Simulation summary

crystal	symmetry	case	functional	distance from the Sr atom to its nearest neighbour, Sb (charge 0) [Å]	displacement of the Sr atom from the lattice site (charge 0) [Å]	distance from the Sr atom to its nearest neighbour, Sb (charge -1) [Å]	displacement of the Sr atom from the lattice site (charge -1) [Å]
GaAlSb2	P-4m2	Ga-site Sr, an ordered alloy	r²SCAN+rVV10	3.06	0.95	3.11	1.06